With DFT-HSE06, we obtain for the (100) facet of Hf5In2 intermetallic (C2/m) (6.3 Å thick film) a density of states N(E) averaged over approximately EF ± 0.2 eV of 0.659 states/eV per atom.

With DFT-HSE06, we obtain for Al3PAs2 (100) (I-4m2) (7.9 Å thick film) an IP of 5.97 eV.

Calculations on a neutral Ti-on-Nb antisite defect in titanium niobium gallium carbide (TiNbGaC) (P-6m2) (32-atom host supercell, chemical potentials taken from the elemental phases) with r²SCAN+SOC (remark: doubtful: it includes the strain energy of another functional's geometry) yield a defect formation energy of -0.44 eV.

Calculations on Hf2Zr2Ti3N7 (R3m) with PET-OMat-S (machine-learned potential) yield an E_form of -1.77 eV atom⁻¹.

Calculations on the (100) facet of lithium strontium ruthenium oxide (LiSr2RuO6) (I4/m) (10.9 Å thick film) with PBEsol+DMFT yield a calculated Eg of 0.00 eV.

Calculations on WMoSn intermetallic (I4/mmm) with DFT-HSE06 yield a density of states N(E) averaged over approximately EF ± 0.4 eV of 0.272 states/eV per atom.

With DFT-PBEsol, we obtain for a neutral Co vacancy (12-fold site) in Mg2LaCo9 (C2/m) (36-atom cell) a density of states N(E) averaged over approximately EF ± 0.4 eV of 1.192 states/eV per atom, a spin polarization near EF of -62.29 %, a net μ_spin per cell of 35.65 Bohr magnetons and a largest atomic spin magnetic moment of 1.630 Bohr magnetons.

Calculations on Cu incorporated on the Ta sublattice in A15 Ta3Au (Pm-3n) (1/24 substitution) with DFT-r2SCAN yield an energy of substitution of 0.52 eV.